DFT results

clean Si(001)-2×1, reaction SiH2Cl2(g) → SiHCl2* + H* (dissociative adsorption) at the two atoms of one dimer (bare Ge and bare Ge), 2.36 nm² cell; transition-state theory on rev-vdW-DF2//r²SCAN+rVV10 (remark: r2SCAN+rVV10 missed its lab check on barriers); log10 of the number of barrier crossings per second per free site from the gas at 1 Torr, 400 °C -0.7; log10 of the number of barrier crossings per second per free site from the gas at 1 Torr, 600 °C -0.2; log10 of the number of barrier crossings per second per free site from the gas at 1 Torr, 800 °C 0.2; log10 of the number of barrier crossings per second per free site from the gas at 1 Torr, 1000 °C 0.4; log10 of the rate coefficient in s⁻¹ for crossing the barrier out of the adsorbed state at 400 °C 7.5; log10 of the rate coefficient in s⁻¹ for crossing the barrier out of the adsorbed state at 600 °C 8.5